Computed values

HNEtMe adsorbed on bare Rh(111), molecularly adsorbed at 1.01 per nm² by r2SCAN+rVV10 -> closest bonding distance of adsorbate N to surface Rh 2.16 angstrom, largest Δr(C–N) upon adsorption 0.033 angstrom, largest Δr(C–H) upon adsorption 0.010 angstrom